Q: What does r2SCAN+rVV10 give for a substrate-free film of 3 cation layers cut parallel to (001) from crystalline TiO2 of the α-PbO2 structure type (Pbcn) (indexed with a = 4.5 Å, b = 5.5 Å, c = 4.9 Å, no adsorbates) (remark: not checked against measurements)?
A: The effective coordination number (ECN) in cation layer 1 from the surface, top and bottom averaged is 4.4 and the effective coordination number (ECN) in cation layer 2 from the surface, top and bottom averaged is 5.8.

Q: What does r2SCAN+rVV10 give for the reaction WF6 → WF5* + F* on bare Co(0001) (0.84 nm² cell)?
A: The W–F separation at the saddle point for the bond that breaks is 2.77 Å, the lower bound on the imaginary frequency along the reaction coordinate at the transition state is 102 cm^-1 and the ZPE contribution to the energy of the transition state measured from the separated reactants is -0.03 eV.

Task: estimate the ωB97M-V//ωB97X-D3(BJ) result for NiPr⁻(g) → (CH3)2CN⁻(g) + H(g) (parent molecule: isopropylnitrene) (remark: not checked against measurements).
Answer: ΔE of dissociation at 0 K 0.94 eV

Task: estimate the r2SCAN+rVV10 result for N2O on the OH/H-terminated Si0.5Ge0.5(100) surface (OH on each dimer's Si, H on its Ge, on alternate sides of the row) (coverage 0.82 per nm², reacted: split into N2 (unbound) and O (on Si), 1 N-O bond opened) (remark: not checked against measurements; one random arrangement of the alloy; other products may be lower).
Answer: reactive adsorption energy from the gas (negative if exothermic) -4.53 eV

Q: What does hybrid DFT (HSE06) give for fluorine substituting for oxygen in amorphous indium gallium zinc oxide (In:Ga:Zn = 1:1:2) (on O site, pre-defect bond distances 1.83 Å to Ga and 1.95/1.97/2.05 Å to Zn) (remark: a learned potential made the glass; not checked against measurements; one site in one model)?
A: The (+/-) defect level below the bottom of the conduction band is -0.67 eV.

Q: What does DFT (r2SCAN) give for monoclinic HfO2, space group P21/c, with C substituted on 6.25% of the cation sublattice (σ = 0, single SQS configuration, Hf30C2O64) (remark: not checked against measurements)?
A: The average ion-clamped dielectric constant ε∞ is 4.40.

Task: estimate the HSE06-D3(BJ)//r2SCAN+rVV10 result for the reaction O-H* + Hf(NEtMe)4 → O-Hf(NEtMe)3* + HNEtMe (Hf(NEtMe)4 = tetrakis(ethylmethylamido)hafnium) on a-Al2O3 with a surface OH coverage of 7.2 per nm² (2.22 nm² supercell) (remark: not checked against measurements; one patch of a glass that a learned potential made; the slab has a lower form).
Answer: E(adsorbed products) − E(separated reactants) -2.04 eV, energy of the separated products relative to the separated reactants -1.99 eV and E_des of the gaseous product 0.05 eV

Q: What does r2SCAN-D4/SMD//B3LYP-D4 give for the reaction of the Cl⁻ anion with Ti(OH)3–OTi(OH)3 (model compound for TiO2) that cleaves the Ti–O linkage in water (with 3 extra explicit water molecules and 1 M etchant, route where the new group first attaches to the metal) (remark: this method missed its lab check; the change with temperature is unreliable; the metal has fewer neighbors than in many solids, so may react far more easily than its film; the metal may hold too few waters; ωB97M-V's barriers on metals are below measured ones; forms with a further bridge, which can be much lower, were left out)?
A: The base-10 logarithm of the per-bond Eyring rate in s⁻¹ at 80 °C and an etchant concentration of 1 mol L⁻¹ is 3.5.

Task: estimate the optB88-vdW//rev-vdW-DF2 result for CH3C(O)CCHC(CCH)CH(CH)CH2(ads) on Ru(10-15) (remark: the same calculation in rev-vdW-DF2 missed its lab check).
Answer: formation energy referenced to gas-phase CH4, H2O and H2 8.45 eV

Task: estimate the r2SCAN-D4//ωB97X-D3(BJ) result for the gas-phase dissociative electron attachment e⁻ + HfCl3(NHMe) → HfCl3 + NHMe⁻ (remark: not checked against measurements).
Answer: thermochemical onset at 0 K 3.98 eV

Q: What does HSE06 ΔSCF on r2SCAN+rVV10 geometries give for an N atom (in C6H18N3Zr; bonded to 2 C and Zr, and to Zr of the surface; one of 2 alike) of the adsorbed product of the step O-H* + Zr(NMe2)4 → O-Zr(NMe2)3* + HNMe2 on (-111)-oriented monoclinic ZrO2 after surface hydroxylation (4.5 × 10¹⁴ OH/cm² in bridging sites) (areal coverage of 0.75 per square nanometer) (remark: its lab check passed, but had no case like this; the product may have lower forms)?
A: The N 1s core-electron binding energy (CEBE) from the adsorbate-free substrate's vacuum level on a scale anchored to one measured line is 402.70 eV.

Q: What does ωB97M-V//ωB97X-D3(BJ) give for the gas-phase reaction Hf(MeCp)2(CH3)2 + SiH3OH → Hf(OSiH3)(MeCp)(CH3)2 + MeCpH (second reactant: a molecular model of a lone silanol, in its smallest model; surface modeled: silica; MeCpH: 1-methylcyclopentadiene) (remark: not checked against measurements)?
A: The molar reaction enthalpy ΔrH at T = 298 K is -5.2 kJ/mol, the Gibbs free energy change for the reaction at 100 °C and 1 bar is -26.4 kJ/mol, the Gibbs free energy change for the reaction at 200 °C and 1 bar is -30.9 kJ/mol, the Gibbs free energy change for the reaction at 300 °C and 1 bar is -35.1 kJ/mol and the Gibbs free energy change for the reaction at 400 °C and 1 bar is -39.2 kJ/mol.

Task: estimate the LAK on r2SCAN geometries result for an O atom (bonded to 1 In and 2 Zn; 2.26 Å from the defect) at an O vacancy (charge +2; the missing O was bonded to 1 In, 1 Ga and 2 Zn; nearest metals Zn at 2.1 Å, In at 2.2 Å, Zn at 2.3 Å, Ga at 2.6 Å and Ga at 3.6 Å) in amorphous InGaZnO4 cooled from the melt at 3 K/ps (remark: such values missed their lab check; a learned potential made the glass; includes a lasting rearrangement of the glass).
Answer: ¹⁷O QCC (C_Q) 4.43 MHz

Task: estimate the DLPNO-CCSD(T)/CBS//B3LYP-D4 plus ωB97M-V/SMD solvation result for oxidative attack of aqueous HO2⁻ on the Si–H bond of SiF3-H (stepwise oxidation mechanism, 3 additional explicit waters, etchant concentration 1 mol/L) (remark: this method missed its lab check).
Answer: G(reactant complex) − G(separated reactants) at 25 °C 16.9 kJ/mol, Gibbs energy of the addition intermediate at 25 °C measured from the isolated reactants -56.6 kJ/mol, ΔG‡ of TS2 measured from the separated reactants at 25 °C (H–O formation with Si–H and O–O scission) 0.2 kJ/mol and product-complex free energy at 25 °C, referenced to the free reactants -525.8 kJ/mol

Q: What does detailed balance with unit sticking on RPBE//rev-vdW-DF2 give for SiF2 adsorbed on Ir(211) (remark: the same calculation in rev-vdW-DF2 missed its lab check on binding energies)?
A: The common logarithm of the desorption rate coefficient k_des in s⁻¹ at 200 °C is -12.8, the common logarithm of the desorption rate coefficient k_des in s⁻¹ at 300 °C is -7.6 and the common logarithm of the desorption rate coefficient k_des in s⁻¹ at 400 °C is -4.1.

Task: estimate the r2SCAN on HSE06 geometries result for Ga-site Cr (Cr_{Ga}) in monoclinic Ga2O3 (charge +2, spin 1/2, on the Ga site with 4 O at a mean 1.84 Å, about Cs symmetry, nucleus: Ga with 4 O at 1.82 to 1.92 Å, 3.06 Å from the atom with the most spin, mean of 2 alike).
Answer: ⁶⁹Ga quadrupole coupling constant 35.2 MHz and Voronoi spin population of the atom 0.006 electrons

Q: What does r2SCAN+rVV10 give for Pt adatom on free-standing monolayer InSe (remark: not checked against measurements)?
A: The binding energy of the free neutral atom to the sheet (positive if bound) is 4.29 eV.

Task: estimate the scalar-relativistic Hartree-Fock result for the phosphorus–copper neutral-atom pair in isolation (lowest-energy electronic solution found, classical scattering integral over the repulsive part of the pair potential, energy as ECM) (remark: not checked against measurements).
Answer: MTCS at 100 eV 2.90 Å², MTCS at 300 eV 1.76 Å², MTCS at 1000 eV 0.911 Å² and MTCS at 3000 eV 0.426 Å²

Task: estimate the harmonic transition-state theory on optB88-vdW//rev-vdW-DF2 result for SiBr2CH3* dissociation into SiBrCH3* and Br* on the Si-terminated C49-TiSi2(021) surface (a < c < b) (remark: the same calculation in rev-vdW-DF2 missed its lab check on barriers; no saddle, as the path falls straight to the products).
Answer: base-10 logarithm of the forward reaction rate constant in s⁻¹ at 200 °C 8.9, base-10 logarithm of the forward reaction rate constant in s⁻¹ at 300 °C 9.6, base-10 logarithm of the forward reaction rate constant in s⁻¹ at 400 °C 10.1 and log10 kb (s⁻¹ per site, unit coverages) at 300 °C 4.8

Q: What does LDA on r2SCAN+rVV10 geometries give for a free-standing (110) film of 4 cation layers cut from monoclinic (P21/c) HfO2 (bare) (remark: not checked against measurements)?
A: The specific surface energy (mean of both faces) is 1.7 J/m2, the ΔE_tot w.r.t. the bulk P21/c phase is 977.5 meV per cation and the abs(E_vac(top face) − E_vac(bottom face)) is 0.00 eV.

Q: What does r2SCAN-D4//ωB97X-D3(BJ) give for the gas-phase dissociation RhCp(CO)(NMe3) → Rh(CO)(NMe3) + Cp (remark: not checked against measurements)?
A: The BDE at 0 K is 3.01 eV.

Q: What does scalar-relativistic MP2 give for the silver–iridium neutral-atom pair in isolation (lowest-energy spin-unrestricted solution found) (remark: unlike r2SCAN's)?
A: The number of spin-up minus spin-down electrons with the atoms 0.9 Å apart is 0.00, the number of spin-up minus spin-down electrons with the atoms 1.4 Å apart is 0.00, the number of spin-up minus spin-down electrons with the atoms 1.5 Å apart is 0.00 and the number of spin-up minus spin-down electrons with the atoms 1.6 Å apart is 0.00.

Task: estimate the ωB97M-V/SMD//B3LYP-D4 result for the silicon nitride wet-etch step in which aqueous F⁻ with NH4⁺ breaks the Si-N bond of the model cluster Si(NHSiH3)3-NH2 (3 additional explicit water molecules, 1 M preassociated etchant, alternative associative pathway, not the lowest path found) (remark: this method missed its lab check; ωB97M-V's Si-N barriers are far below those from measured etch rates).
Answer: ΔG‡(25 °C, largest rise from reactants or any earlier minimum) 53.7 kJ/mol

Q: What does DFT (r2SCAN) give for (100) cleavage of Hf1 N1 (space group Fm-3m, cubic) (cleaved between atomic layers 2.26 Å apart, each surface terminated by both Hf and N)?
A: The number of broken bonds per unit area is 19.6 per nm² and the P-wave modulus perpendicular to the plane is 643 GPa.